| compound | space group | case | functional | net magnetic moment [μB per atom] |
|---|---|---|---|---|
| cubic Co₃Ir | Pm3̄m, no. 221 | lattice fixed to that of IrPd₃ | r2SCAN+rVV10 | 1.8 |
| orthorhombic Co₃GaNi₂ | Cmmm, no. 65 | - | GGA-PBEsol | 0.9 |